Formula	Case	Functional	Remark	Adsorption energy E_ads (negative = bound) [eV]
Ru(Me-amd)2(CO)2 adsorbed on Ru(10-15) precovered with 5.9 NH per nm²	1.69 nm² cell, Me-amd: N,N'-dimethylacetamidinate	optB88-vdW//rev-vdW-DF2	the same calculation in rev-vdW-DF2 missed its lab check on clean surfaces; the layer rearranges into a higher form than its reference, and a lower one may exist; the search may have missed a lower arrangement of the layer	-2.84